Simulation summary

BN (space group No. 216), carbon at the boron position neighboring carbon at the boron position, charge -1, spin 1/2, about C1 symmetry, nucleus: B with 4 N at 1.55 to 1.59 Å, 2.61 Å from the atom with the most spin by DFT-HSE06 (remark: this charge is never the stable one) → nuclear quadrupole coupling constant of ¹¹B 0.59 MHz, η 0.22, N↑ − N↓ in the atom's Voronoi cell 0.021 electrons, s-projected spin magnetization within the atom's PAW sphere 0.005 electrons, integrated p spin density inside the atomic PAW sphere 0.015 electrons
the aqueous cleavage of the Si-O bond of SiF-O at a corner of the cube Si8O12, whose other corners bear H (a cluster model of SiO2) by OH⁻, 3 further explicit waters, etchant at 1 mol/L, associative path by ωB97M-V/SMD//B3LYP-D4 (remark: this method missed its lab check) → electronic energy of the reactant complex relative to the isolated reactants -23.4 kJ/mol, electronic energy of transition state 1 (silicon–oxygen bond formation) referenced to the infinitely separated reactants -13.0 kJ/mol, ΔE_elec of the intermediate (adduct) vs. separated reactants -115.2 kJ/mol, electronic energy of TS2 (Si-O bond cleavage) relative to the separated reactants -73.0 kJ/mol, electronic energy of the exit-channel complex relative to the separated-reactant asymptote -103.3 kJ/mol
monoclinic ZrO2, carbon at the oxygen position neighboring nitrogen at the oxygen position, charge +2, spin 1/2, on the O site with 3 Zr at a mean 2.09 Å and the O site with 3 Zr at a mean 2.09 Å, about C1 symmetry, nucleus: C with 1 N at 1.23 Å and 2 Zr at 2.29 to 2.41 Å, part of the defect and with the most spin by r²SCAN on HSE06 geometries → N↑ − N↓ in the atom's Voronoi cell 0.373 electrons
Al at the bcc W Σ5 (310)[001] symmetric tilt GB, 1 solute atom per 0.79 nm² by DFT-PBEsol (remark: only its sign in r2SCAN was checked against measurements) → Rice-Wang change in cleavage work per impurity atom (negative when embrittling), impurity at its minimum-energy site on either cleaved surface -1.61 eV